DFT results

- BAl3P2As2 (space group #156), neutral point defect Al_As (next to 1 Al and 3 B), 32-atom supercell: DFT-r2SCAN average outward movement of the atoms coordinating the defect site 0.073 angstrom, maximum host-atom displacement 0.077 angstrom
- ordered In0.25Ga0.75Se0.75S0.25 (space group #156), neutral point defect S_Se (site 1 of 3), vs. pure elements, 32 atoms/cell: PBE+D3(BJ) defect formation energy -0.27 eV
- AlYO3 (space group #167): DFT-PBEsol E_form -3.45 eV/atom [experiment: AlYO3 (perovskite, Pnma): formation enthalpy = -3.7589 eV/atom (298 K)]
- PdCoMn2 (space group #123), (110)-oriented surface, film 8.3 angstroms in thickness: DFT-r2SCAN magnetization M 2.42 μ_B/atom
- 3R-MoS2 (space group R3m), sheet, 1 layer: HSE06@PBE (remark: doubtful: the step to a band edge, which was taken from another method's bands, may not hold here) calculated bandgap 2.33 eV
- Fe2CaSi4O12 (space group #5), point defect N_O (site 5 of 6), 1 out of 24: DFT-HSE06 (remark: not the ground state) calculated largest energy gap near the Fermi level 2.181 eV, calculated gap between the highest occupied and lowest unoccupied levels 2.181 eV, net spin magnetisation per cell 19 μ_B, largest single-site spin moment (m_max) 4.081 μ_B
- YSc5N6 (space group C2/m), neutral N vacancy (next to 6 Sc), 36-atom cell: DFT-PBE calculated largest energy gap near the Fermi level 0.208 eV, calculated gap between the highest occupied and lowest unoccupied levels 0.000 eV
- MgO, neutral point defect Vac_Mg, 32-atom supercell: r2SCAN+D4 net spin magnetisation per cell 1.999 μ_B, largest single-site spin moment (m_max) 0.180 μ_B
- CuPt-ordered InAs0.5Sb0.5, (11-20)-oriented surface, film 8.9 angstroms in thickness: DFT-PBEsol valence band maximum below the vacuum level 4.75 eV
- AlGa2As3 (space group #8), neutral point defect Vac_As (next to 1 Al and 3 Ga), 30-atom supercell: DFT-r2SCAN average outward movement of the atoms coordinating the defect site -0.168 angstrom, maximum host-atom displacement 0.588 angstrom
- wurtzite InSb (space group #186), (11-20)-oriented surface, film 4.7 angstroms in thickness: DFT-PBE CBM depth below vacuum 3.59 eV [experiment: InSb (phase not stated): electron affinity = 4.59 eV (77 K)]
- InSc2Y2N5 (space group #12), neutral point defect Sc_Y, 30-atom supercell: DFT-PBE average outward movement of the atoms coordinating the defect site -0.071 angstrom, maximum host-atom displacement 0.079 angstrom